DFT results

Formula & Space group & System & Functional & Result \\
\hline
NaRhAs & P4/nmm & - & r2SCAN & volume 18.9 Å3/atom \\
Li3FeO4 & P2/c & - & r2SCAN+U & enthalpy of formation -1.81 eV per atom \\
HfWCo & Imma & no spin & r2SCAN & enthalpy of formation -0.07 eV per atom \\
ZnCrSe₂ & P3m1 & - & r2SCAN & computed energy band gap 0.00 eV \\
Li3AgTe4F20 & I-4 & - & r2SCAN & high-frequency dielectric constant ε∞ (r2SCAN) 2.39 \\
RbNaPb₂Se₃ & C2 & - & HSE06 & computed smallest direct gap 1.96 eV \\
Cs₉I₇ & C2/m & - & r2SCAN & theoretical density 3.23 g/cm3; cohesive energy (E_coh) 2.45 eV per atom \\
Cs₂Ga₂GeSb₄ & Ibam & - & r2SCAN & net magnetic moment μ 0.00 μB/atom \\